{"compound": "Cr4Mo3V2", "space_group": "P-3m1, no. 164", "system": "(10-10) surface, 10.9 Å slab", "method": "HSEsol", "WF [eV]": 4.16}
{"compound": "AgNCO", "space_group": "R-3, no. 148", "method": "SevenNet-l3i5 (machine-learned potential)", "ΔHf [eV per atom]": 0.28}
{"compound": "NiCl2", "space_group": "P6_3mc, no. 186", "method": "TASK", "remark": "doubtful", "harmonic average of the effective mass of holes over crystal directions [m0]": 1.289}
{"compound": "Mo4W3Ta", "space_group": "Immm, no. 71", "method": "EAM (force field)", "remark": "without LO-TO splitting", "highest-frequency Γ mode without LO–TO splitting [cm^-1]": 258}
{"compound": "CdI2-type NiO2", "system": "point defect Co_{Ni}, 1 in every 18 substituted", "method": "PBEsol", "theoretical energy separation between the highest filled and lowest empty states [eV]": 0.187}
{"compound": "Cu4O3", "space_group": "I4_1/amd, no. 141", "system": "point defect Zn_{Cu} (4-fold site), 1 in every 16 substituted", "method": "HSE06", "net magnetic moment of the simulation cell (spin only) [Bohr magnetons]": 6.997, "maximum atom-resolved spin moment [Bohr magnetons]": 0.693}
{"compound": "Mn2CrSi", "space_group": "P4/mmm, no. 123", "system": "(110) surface, 3.9 Å slab", "method": "PBEsol+SOC", "remark": "doubtful", "WF [eV]": 4.85}
{"compound": "NiMoTiHf", "space_group": "P4mm, no. 99", "system": "(110) surface, 6.7 Å slab", "method": "PBEsol", "E_surf [J m⁻²]": 2.31}